Simulation summary

When Cd3SnSe4 in I-42m is calculated with r²SCAN+D3(BJ), the volume per atom is 30.6 A^3/atom. When Ca2RuN2 in I4/mmm is calculated with PET-MAD-S 1.6 (machine-learned potential), the volume per atom is 15.9 A^3/atom. When BaPdPbSi2 in I4mm is calculated with r2SCAN, the volume per atom is 23.4 A^3/atom. When TeBr3 in Cm (at 2 GPa) is calculated with r²SCAN+D4, the volume per atom is 30.7 A^3/atom.